DFT results

crystal; symmetry; system; theory; remark; result
Cp(ads) → cyclo[CCHCHCHCH](ads) + H(ads) on the Al-terminated (10-11) surface of Ni2Al3; -; -; rev-vdW-DF2; a much lower path may exist; "carbon-hydrogen distance in the activated complex (bond being broken) 1.53 Å; imaginary frequency of the transition state (magnitude, rigid slab) 695 cm-1; total net Bader charge of the adsorbed species in the TS geometry -2.40 e; ZPE difference between transition state and initial state -0.16 eV"
HfS2:Cl (space group P-3m1) with Cl substituting 2.08% of S, [Cl_S] = 6.2×10²⁰ cm⁻³; -; bulk layered crystal, periodic array of neutral dopants, at the undoped r2SCAN+rVV10 lattice, no spin-orbit coupling; r²SCAN on r²SCAN+rVV10 geometries; the same calculation in HSE06 missed its lab check; "optical effective mass of electrons m*_opt 0.729 m_e; unscreened plasma energy ħω_p 1.08 eV"
CH2OH adsorbed on Ir(111) precovered with 1.9 hfac per nm²; -; 1.61 nm² cell, hfac: hexafluoroacetylacetonate; RPBE//rev-vdW-DF2; "the same calculation in rev-vdW-DF2 missed its lab check on clean surfaces; the clean surface's cell may differ in width"; change in adsorption energy relative to the clean surface (positive = weaker binding) 0.38 eV
fluorinated ZnO(10-10) surface of wurtzite, 11.9 F per nm²; -; Cl atom (bonded to 2 Zn of the surface) of reacted SiHCl3 (split into Cl2HSi (on O) and Cl (on Zn)), coverage 0.75 per nm²; PBEsol ΔSCF on r²SCAN+rVV10 geometries; "not checked against measurements; the surface is metastable, as it has a lower form; other products may be lower"; Cl 2p3/2 binding energy minus that of Cl bonded to Si in gaseous SiHCl3 -1.02 eV
second intermediate in the aqueous cleavage of the Si-N bond of Si(NHSiH3)F2-NHSiH3 (a cluster model of silicon nitride) by OH⁻ with N(CH3)4⁺; -; "3 further explicit waters, etchant at 1 mol/L, its parts already together, associative path; at this point: adduct"; B3LYP-D4/C-PCM; -; "Si–N distance to the leaving group 2.022 Å; new Si–O bond length 1.635 Å; angle between the newly formed bond and the leaving-group bond 92 degrees"
niobium trialuminide; I4/mmm; D022 structure, under a constant hydrostatic pressure of 4 GPa, in tension along [100], other stresses relaxed, stress and strain counted from the hydrostatic state; r2SCAN; -; "minimum acoustic wave modulus ρv_min² (10% strain in tension) 63.7 GPa; minimum acoustic wave modulus ρv_min² (12.5% strain in tension) 45.0 GPa"
iron disilicide; P4/mmm; Si randomly substituted for Fe, 6.2 per 100 lattice sites, or 19% of the Fe sites, begun with parallel moments; PBEsol; a cell changed shape, which a film might not allow; "approximate percentage of the projected density of states at EF on Fe atoms 85 %; approximate percentage of the projected density of states at EF on Si atoms 15 %"
OH-terminated m-HfO2(001) (7.6 bridging OH nm⁻²); -; "B atom (in B2H6; bonded to 3 H, and to O of the surface) of reacted B2H6 (rearranged), coverage 0.95 per nm²"; PBEsol ΔSCF on r²SCAN+rVV10 geometries; "not checked against measurements; other products may be lower"; BE(B 1s) − BE(B 1s, B bonded to 4 H and B in B2H6 gas) -1.92 eV
single La adatom on the Si-terminated surface of the ThSi2-type LaSi2(101) slab; -; top atoms shifted to the lowest form found in the cut's own cell; PBEsol + transition-state theory with r²SCAN vibrations; "the same calculation in r2SCAN missed its lab check on pure metals' adatoms; its lowest form is La on Si's site plus Si adatom; a lower path may exist; this form of the face wouldn't be stable in equilibrium"; "log10 of the defect diffusion coefficient in cm²/s at 300 °C perpendicular to [010] -11.2; log10 surface mass diffusivity δD [cm³/s], stoichiometric crystal, across [010], 100 °C -43.8; log10 surface mass diffusivity δD [cm³/s], stoichiometric crystal, across [010], 300 °C -31.7; log10 surface mass diffusivity δD [cm³/s], stoichiometric crystal, across [010], 400 °C -28.3"
amorphous phase of In-Ga-Zn-O with 3:2:1 cation stoichiometry; -; "Ga atom (bonded to 5 O; 3.58 Å from the defect) at interstitial H (charge -1; as H on metal; nearest metals In at 1.8 Å, Ga at 2.0 Å, Zn at 2.0 Å, Ga at 2.8 Å and Ga at 3.1 Å)"; HSE06 on r²SCAN geometries; "such values missed their lab check; a learned potential made the glass; usually not the lowest form at this charge"; ⁷¹Ga QCC (C_Q) 22.6 MHz
one Hf atom on a free-standing octahedral (1T) HfS2 monolayer missing one S atom from the upper face and a nearest S atom from the lower face; -; -; r²SCAN+rVV10; "not checked against measurements; assumes that the spin changes freely; a site away from the opening is lower"; trans-sheet penetration energy barrier measured from the deepest adsorption or binding site 1.96 eV
amorphous phase of In-Ga-Zn-O with 1:3:6 cation stoichiometry; -; "H atom (neighbours Zn at 1.63 Å (which has 3 O), Zn at 1.70 Å (3 O); nearest O at 2.79 and 2.89 Å) at an O vacancy holding one H (charge 0; as H on metal; the missing O was bonded to 4 Zn; nearest metals Zn at 1.8 Å, Zn at 2.2 Å, Zn at 2.8 Å, Zn at 2.9 Å and In at 3.4 Å)"; LAK on r²SCAN geometries; "not checked against measurements; a learned potential made the glass; it may ionize in a larger cell; this form is never the stable one in HSE06"; "¹H a_iso 16.9 MHz; weakest principal hyperfine coupling to the hydrogen-1 nucleus 15.0 MHz; ¹H A-tensor principal value (middle by absolute value) 15.3 MHz; ¹H HFCC (largest-magnitude principal component) 20.3 MHz"
amorphous phase of In-Ga-Zn-O with 10:1:1 cation stoichiometry; -; "H atom (of a hydroxyl; nearest O at 1.043 and 1.42 Å; its O has In at 2.01 Å (which has 5 O), In at 2.16 Å (6 O), In at 2.49 Å (5 O)) at interstitial H (charge +1; as a hydroxyl; nearest metals In at 2.5 Å, In at 2.6 Å, In at 2.6 Å, In at 2.7 Å and In at 3.2 Å)"; LAK on r²SCAN geometries; "such values missed their lab check, which had only other elements; a learned potential made the glass"; "C_Q(²H) 0.107 MHz; asymmetry parameter of the nuclear quadrupole interaction 0.10"
Ti_Mo substitution at the coincidence-site-lattice interface between tetragonal MoSi2(110) and bcc Ta(110); -; one solute atom per 1.06 nm², matched at 3:7 surface cells, rotated by 24.7°, Ta strained by 1.4% and -3.1%; r2SCAN; "this method missed its lab check; an idealized interface, with no sites tried inside the Ta; the conductor would break within itself first"; "change in Griffith work of interfacial separation per solute atom (Rice-Wang, negative if embrittling), solute on the MoSi2 fracture surface -0.51 eV; change in work of separation per unit area, solute on the MoSi2 fracture surface -0.08 J/m^2"
five-coordinate site of α-AlF3(01-12); -; reaction Al(dmae)2* + F* + Hdmae(g) → Al(dmae)3* + HF(g) (dmae = 2-dimethylaminoethoxide) at a top Al atom (originally bonded to 5 F), 1.92 nm² cell; ωB97M-V//r²SCAN+rVV10; "not checked against measurements; a state may be metastable; crowded by its periodic images"; reaction energy of ligand uptake 0.04 eV
amorphous Ga-Zn oxide (Ga:Zn = 1:2); -; "O atom (bonded to 2 Ga and 1 Zn; 2.82 Å from the defect) at an O vacancy with one H 2.8 Å away (charge -1; as H on metal; the missing O was bonded to 3 Ga; the metals nearest to the vacant site are Ga at 1.5 Å, Ga at 1.6 Å, Ga at 2.5 Å, Zn at 3.3 Å and Zn at 3.7 Å)"; HSE06 on r²SCAN geometries; "such values missed their lab check; a learned potential made the glass; metals trap two of the electrons, and in HSE06 such forms are almost never as stable as charge +1"; ¹⁷O NMR quadrupolar coupling parameter C_Q 5.55 MHz
single silicon atom on a suspended graphene membrane with one six-membered ring removed and the 6 pore-rim atoms replaced by oxygen; -; -; transition-state theory on r²SCAN+rVV10; "not checked against measurements; bonds of the sheet break open; assumes that the spin changes freely; rough, by a factor of ten or more; no tunnelling"; "base-10 logarithm of the through-sheet barrier-crossing rate in s⁻¹ (from the landing position, 25 °C) -32.6; log10 k₀ (s⁻¹) for barrier crossing through the sheet from the landing site at 25 °C 13.2; base-10 logarithm of the through-sheet barrier-crossing rate in s⁻¹ (from the landing position, 400 °C) -7.1; log10 k₀ (s⁻¹) for barrier crossing through the sheet from the landing site at 400 °C 13.2"
germanium (100)-(2×1) whose dimers each hold one SH and one hydrogen, with all SH on the same side of the row; -; etch step (*Ge)2(*GeH)Ge(SH) + HBr(g) → (*Ge)2GeBr(SH) + *GeH2 (HBr breaking the Ge-Ge dimer bond), at a site where one Ge atom starts bonded to S at 2.26, Ge at 2.45, Ge at 2.46, Ge at 2.50 Å, 1.28 nm² cell; r²SCAN+rVV10; -; "r(Ge-Br) at the TS, bond formed 3.43 Å; r(Ge-H) at the TS, bond formed 1.81 Å; bromine-hydrogen distance in the transition-state geometry, for the bond that breaks 2.02 Å; Ge-Ge distance at the transition state, a bond that the reaction breaks 3.06 Å; lower-bound estimate of the imaginary harmonic frequency at the transition state 594 cm-1"
amorphous ternary oxide containing gallium and zinc in a mole ratio of 2 to 1; -; "Ga atom (bonded to 5 O; 3.29 Å from the defect) at an O vacancy holding two H (charge +2; as one H on metal and a hydroxyl; the missing O was bonded to 2 Ga and 1 Zn; nearest metals Ga at 1.7 Å, Zn at 2.0 Å, Ga at 2.5 Å, Zn at 2.9 Å and Ga at 3.1 Å)"; HSE06 on r²SCAN geometries; "such values missed their lab check; a learned potential made the glass; includes a lasting rearrangement of the glass"; ⁷¹Ga QCC (C_Q) 16.4 MHz
hydroxyl-covered (0001) facet of hexagonal-phase La2O3 (10.0 OH/nm²); -; "band of the bend of OH bonded to Hf and two La (the 3rd highest in wavenumber of 4 such; one mode per cell) at the reacting site after the step O-HfCl3* + H2O → O-HfCl2(OH)* + HCl (earlier: HfCl4 binds at O-H and loses Cl as HCl), 1.2 nm² cell"; PBEsol; "not checked against measurements; one of several forms of this termination; the product may have lower forms; less sure, as it couples to atoms that were held; rough, from few k-points"; absolute IR intensity A per cell (E ∥ surface, both directions summed) 110 km/mol
diamond (carbon); -; Ag_C, charge -1, spin 1, about C3v symmetry, nucleus: C with 4 C at 1.51 to 1.55 Å, 3.98 Å from the atom with the most spin, mean of 3 alike; DD-PBE0 on HSE06 geometries; -; "isotropic ¹³C hyperfine coupling constant 12.2 MHz; dipolar part of the ¹³C hyperfine interaction, (A∥ − A_iso)/2 1.41 MHz; Voronoi spin population of the atom 0.022 electrons"
hexagonal germanium dioxide; -; Y_Ge–Y_Ge pair, charge -1, spin 1/2, about C1 symmetry, nucleus: Ge with 5 O at 1.78 to 1.93 Å, 1.81 Å from the atom with the most spin; DD-PBE0 on HSE06 geometries; this charge is never the stable one; "⁷³Ge quadrupolar coupling constant 34.3 MHz; Voronoi spin population of the atom -0.015 electrons"
bare Al(111); -; "band of the skeletal bend at N bonded to Al, two C and Hf (mixed with the Hf-N stretch of N bonded to Al, two C and Hf; Al-N stretch of N bonded to Al, two C and Hf; the lower in wavenumber of 2 such; one mode per cell) at the reacting site after the step Hf(NMe2)4 → Hf(NMe2)3* + NMe2*, 1.1 nm² cell"; r²SCAN+rVV10; "such values missed their lab check in r2SCAN+rVV10; the product may have lower forms"; "band position (harmonic approximation) 428 cm-1; harmonic wavenumber ν̃ of the deuterated analogue (D instead of H) 391 cm-1"
niobium; Im-3m; solute Os atoms; r2SCAN; this method missed its lab check on differences between solutes; activation energy for vacancy-mediated diffusion at equilibrium, referenced to the most stable site 4.67 eV